compound  space group  functional  result
B1 CsH  -  HSE  magnetic moment per atom 0.00 μ_B/atom
CoLiP  P4/nmm  GGA-PBE  density 4.08 g/cc; decomposition energy ΔE_d (compound minus competing phases) 0 meV/atom; cohesive energy per atom 4.05 eV per atom; electronic density of states at the Fermi level N(E_F) 0.69 per eV per atom